Computed values

Crystal  Case  Theory  Remark  Result
amorphous oxide of Ga and Zn in the atomic ratio 1:5  Zn atom (bonded to 4 O; 3.83 Å from the defect) at interstitial H (charge -1; as H on metal; nearest metals Zn at 1.6 Å, Zn at 1.7 Å, Zn at 2.2 Å, Zn at 2.8 Å and Zn at 3.2 Å)  r2SCAN meta-GGA  such values missed their lab check; a learned potential made the glass; usually not the lowest form at this charge; includes a lasting rearrangement of the glass; the sign means little, as η is near 1  QCC C_Q for Zn-67 17.8 MHz; asymmetry η_Q of the quadrupole coupling tensor 0.91
amorphous InGaZnO4 (cooled at 3 K/ps)  Zn atom (bonded to 4 O at 1.89 to 2.06 Å), defect-free, quenched sample 7  LAK on r2SCAN geometries  such values missed their lab check; a learned potential made the glass; the sign means little, as η is near 1  QCC C_Q for Zn-67 -21.8 MHz
amorphous oxide of In and Zn in the atomic ratio 1:3  Zn atom (bonded to 4 O; 2.62 Å from the defect) at interstitial H (charge +1; as a hydroxyl; nearest metals Zn at 2.5 Å, Zn at 2.5 Å, Zn at 2.6 Å, Zn at 2.6 Å and Zn at 2.6 Å)  r2SCAN meta-GGA  such values missed their lab check; a learned potential made the glass; includes a lasting rearrangement of the glass  QCC C_Q for Zn-67 14.9 MHz; asymmetry η_Q of the quadrupole coupling tensor 0.14
amorphous oxide with a metal composition of In:Ga:Zn = 1:3:6  Zn atom (bonded to 4 O; 3.28 Å from the defect) at an O vacancy (charge +2; the missing O was bonded to 2 Ga and 2 Zn; nearest metals Zn at 2.4 Å, Ga at 2.4 Å, Zn at 2.5 Å, Ga at 3.0 Å and Zn at 3.1 Å)  HSE06 on r2SCAN geometries  such values missed their lab check; a learned potential made the glass  QCC C_Q for Zn-67 25.5 MHz
amorphous In-Ga-Zn oxide (In:Ga:Zn = 4:2:3)  Zn atom (bonded to 4 O; to 5 O without the defect; 2.73 Å from the defect) at an O vacancy (charge 0; the missing O was bonded to 1 In, 1 Ga and 1 Zn; nearest metals In at 1.4 Å, Zn at 1.9 Å, Zn at 2.7 Å, Ga at 3.1 Å and In at 3.4 Å)  LAK on r2SCAN geometries  such values missed their lab check; a learned potential made the glass  QCC C_Q for Zn-67 40.9 MHz
amorphous oxide with a metal composition of In:Ga:Zn = 1:3:2  Zn atom (bonded to 6 O; to 4 O without the defect; 3.93 Å from the defect) at an O vacancy holding one H (charge -1; as H on metal; the missing O was bonded to 1 In and 2 Ga; nearest metals Ga at 1.5 Å, Ga at 1.7 Å, In at 2.7 Å, Zn at 3.1 Å and In at 3.5 Å)  r2SCAN meta-GGA  such values missed their lab check; a learned potential made the glass; metals trap two of the electrons, and in HSE06 such forms are almost never as stable as charge +1  QCC C_Q for Zn-67 -20.1 MHz; asymmetry η_Q of the quadrupole coupling tensor 0.76
amorphous oxide of Ga and Zn in the atomic ratio 1:1  Zn atom (bonded to 4 O; 3.23 Å from the defect) at an O vacancy holding one H (charge -1; as H on metal; the missing O was bonded to 2 Ga and 2 Zn; nearest metals Ga at 1.3 Å, Zn at 1.8 Å, Zn at 2.1 Å, Zn at 3.2 Å and Zn at 3.4 Å)  LAK on r2SCAN geometries  such values missed their lab check; a learned potential made the glass; metals trap two of the electrons, and in HSE06 such forms are almost never as stable as charge +1  QCC C_Q for Zn-67 20.9 MHz
amorphous oxide with a metal composition of In:Ga:Zn = 2:1:3  Zn atom (bonded to 5 O; 3.53 Å from the defect) at an O vacancy (charge 0; the missing O was bonded to 1 In, 1 Ga and 2 Zn; nearest metals Zn at 1.7 Å, In at 1.7 Å, Ga at 2.0 Å, Zn at 2.4 Å and Zn at 3.5 Å)  HSE06 on r2SCAN geometries  such values missed their lab check; a learned potential made the glass; it may ionize in a larger cell; includes a lasting rearrangement of the glass; the sign means little, as η is near 1  QCC C_Q for Zn-67 -11.2 MHz